Simulation summary

## 4H-SiC, P63mc configuration 1 prior to optimization
Tersoff (force field) results
energy per atom referenced to the R3m structure: 0.00 meV per atom